| Compound | System | Method | Remark | Result |
|---|---|---|---|---|
| amorphous oxide of In and Zn in the atomic ratio 1:3 | Zn atom (bonded to 4 O; 2.44 Å from the defect) at interstitial H (charge -1; as a hydroxyl; nearest metals Zn at 2.2 Å, Zn at 2.4 Å, Zn at 2.4 Å, Zn at 2.4 Å and Zn at 2.4 Å) | r2SCAN | such values missed their lab check; a learned potential made the glass; it may ionize in a larger cell; metals trap two of the electrons, and in HSE06 such forms are almost never as stable as charge +1; the sign means little, as η is near 1 | quadrupole coupling C_Q of ⁶⁷Zn -23.0 MHz; field-gradient asymmetry η 0.94 |
| a-InGaZnO4 model prepared by cooling at 270 K/ps | Zn atom (bonded to 4 O; 3.20 Å from the defect) at an O vacancy (charge 0; the missing O was bonded to 2 Ga and 1 Zn; nearest metals Zn at 1.6 Å, Ga at 1.8 Å, Ga at 1.8 Å, Zn at 3.2 Å and In at 3.4 Å) | LAK on r2SCAN geometries | such values missed their lab check; a learned potential made the glass | quadrupole coupling C_Q of ⁶⁷Zn 21.0 MHz |